Within PBEsol on HSE06 geometries, the magnesium–yttrium complex (Mg$_{Al}$–Y$_{Al}$) in α-Al$_2$O$_3$ (R$\bar{3}$c, #167) (charge +1, spin 1, about C1 symmetry, nucleus: O with 4 Al at 1.88 to 2.05 Å, 2.44 Å from the atom with the most spin) is found to have an isotropic ¹⁷O hyperfine constant A$_{iso}$ of -6.66 MHz, an axial component of the ¹⁷O hyperfine tensor, (A∥ − A$_{iso}$)/2 of -15.4 MHz, a ¹⁷O NQCC of -1.47 MHz and a net spin within the atom's Voronoi cell of 0.190 electrons.
An O atom (bonded to 2 In and 2 Ga; to 2 In and 1 Ga without the defect; 3.46 Å from the defect) at an O vacancy holding two H (charge +2; as one H on metal and a hydroxyl; the missing O was bonded to 2 Ga and 1 Zn; nearest metals Ga at 1.8 Å, Ga at 1.9 Å, Zn at 2.6 Å, Ga at 2.9 Å and Ga at 3.7 Å) in amorphous In-Ga-Zn oxide (In:Ga:Zn = 1:4:1) was studied in HSE06 on r2SCAN geometries (remark: such values missed their lab check; a learned potential made the glass), where its ¹⁷O quadrupolar coupling constant C_Q equals -2.08 MHz.
Within r²SCAN, PtAl2 (Fm-3m) (fluorite-type structure, under a constant hydrostatic pressure of 8 GPa, in tension along [111], other stresses relaxed, stress and strain counted from the hydrostatic state) (remark: past the first instability in r2SCAN) is found to have a smallest Christoffel matrix eigenvalue ρv² over all directions at 10% tensile strain of -2.2 GPa, a smallest Christoffel matrix eigenvalue ρv² over all directions at 12.5% tensile strain of -4.8 GPa, a smallest Christoffel matrix eigenvalue ρv² over all directions at 18.8% tensile strain of -3.4 GPa and a smallest Christoffel matrix eigenvalue ρv² over all directions at 30% tensile strain of -20.1 GPa.
Within r2SCAN+rVV10, the reaction O-H* + Si2Cl6 → O-SiCl3* + SiHCl3 (first ligand exchange; SiCl3 = trichlorosilyl) on amorphous SiO$_2$ with 4.1 × 10¹⁴ OH groups/cm² (lateral cell size 1.45 nm²) (remark: one patch of a glass that a learned potential made) is found to have a Hirshfeld charge on the reacting H atom in the transition state of 0.10 e, an E$_{HOMO}$ − E$_{vac}$ of the slab after the reaction step with any gaseous product removed of -8.36 eV, an energy of the slab's lowest unoccupied state relative to the vacuum level after reaction and removal of any gas-phase product of -2.12 eV and a post-step minus pre-step surface dipole moment per cell (outward positive, any released gas excluded) of -0.15 e Å.
Within HSE06 ΔSCF, an added F atom (bonded to 1 Ga at 1.83 Å and 1 Al at 1.96 Å with an angle of 136°; 0.7 Å into the amorphous Al2O3 from the interface at the Ga face (0001) of Al0.25Ga0.75N) at a Ga dangling bond (backed by three N) with added F (charge 0; 0.2 Å into the Al0.25Ga0.75N from the interface at the Ga face (0001) of Al0.25Ga0.75N) in a stack of Al$_2$O$_3$/Al$_{0.25}$Ga$_{0.75}$N(0001) interface (remark: atoms' shifts narrowly missed their lab check; one small model of the interface; the glass has partly ordered) is found to have a F 1s BE referenced to the Al$_{0.25}$Ga$_{0.75}$N VBM (calibrated to a single experimental peak) of 683.16 eV.
the reaction N2O* → N2* + O* on Ir(111) precovered with 7.8 Cl per nm² (1.03 nm² cell) was studied in harmonic transition-state theory on rev-vdW-DF2 (remark: this method missed its lab check on clean surfaces' barriers; the layer rearranges into a higher form than its reference, and a lower one may exist; the search may have missed a lower arrangement of the layer), where its log10 of the forward rate constant in s⁻¹ at 200 °C equals 6.4, its log10 of the forward rate constant in s⁻¹ at 300 °C equals 7.0, its log10 of the forward rate constant in s⁻¹ at 400 °C equals 7.5, its log10 of the reverse rate constant in s⁻¹ at 300 °C, per site at unit coverages equals -3.3 and its base-10 logarithm of the reaction probability per incident gas molecule at 300 °C, if not blocked by the layer equals -5.9.
Within RPBE//rev-vdW-DF2, the dissociation of adsorbed AlHCl into adsorbed AlCl and H on the Al/Ru-terminated RuAl(110) surface (remark: the top lies below the separated reactants or products) is found to have an activation energy from the adsorbed reactant of 0.04 eV.
The chlorine–titanium complex (Cl$_{C}$–Ti$_{Si}$) in 4H-SiC (4H polytype, charge -1, spin 1, on the quasi-cubic site of C and the quasi-cubic site of Si, about Cs symmetry, nucleus: Ti with 4 C at 2.05 to 2.47 Å and 1 Cl at 2.37 Å, part of the defect and with the most spin) was studied in PBEsol on HSE06 geometries (remark: not checked against measurements), where its e²qQ/h of ⁴⁷Ti equals 39.8 MHz.
a shorted capacitor of polar (Pca21) Hf0.5Zr0.5O2 (001) between N-ended ZrN(111) electrodes (8 cation planes thick, ordered alloy, rock-salt ZrN strained to fit the film, abrupt single-domain model, polarization counted from cubic fluorite, at the interface that the polarization points toward) was studied in r2SCAN+rVV10 (remark: not checked against measurements; the electrode is strained by up to 6.7%; an electrode reconstructed; the film reconstructed here), where its density of atomic contacts across the interface between film-side O and electrode-side Zr equals 5.0 per nm², its d$_{min}$(O_film–Zr_electrode) equals 2.01 Å, its average length of interfacial contacts between O atoms of the film and Zr atoms of the electrode equals 2.16 Å, its density of atomic contacts across the interface between film-side Zr and electrode-side N equals 3.8 per nm², its d$_{min}$(Zr_film–N_electrode) equals 2.07 Å and its average length of interfacial contacts between Zr atoms of the film and N atoms of the electrode equals 2.12 Å.
Within r2SCAN+rVV10, a C atom (bonded to 3 H and Pt; C-Pt 2.12 Å) of intact adsorbed Pt(MeCp)Me3 on O-precovered Ru(0001) (0.25 ML, hcp sites, 2×2) (θ = 0.99 nm⁻²) (remark: partly dissociated, with a bond stretched by over 18%) is found to have a C-H bond distance of 1.09 Å and a height relative to the topmost heavy atom of the surface before adsorption of 3.1 Å.
W_Al at the CSL interface between NiAl(110) and wurtzite AlN(000$\bar{1}$) with N termination of the AlN (solute replacing the most open Al atom, one per 0.93 nm², 8:11 surface-cell coincidence, 12.4° rotation, strain on AlN 3.7% and -2.7%) was studied in r²SCAN (remark: not checked against measurements; an idealized interface, with no sites tried inside the AlN), where its impurity segregation energy with respect to a substitutional lattice site in bulk NiAl (negative if bound) equals 0.28 eV.
Within LAK on r2SCAN geometries, InP (F-43m) with As on 3.12% of the P sites (6.1×10²⁰ cm⁻³) (periodic array of neutral dopants, at the undoped r2SCAN+rVV10 lattice, no spin-orbit coupling) (remark: not checked against measurements) is found to have a no. of free carriers per dopant (host conduction or valence band) of 0.00.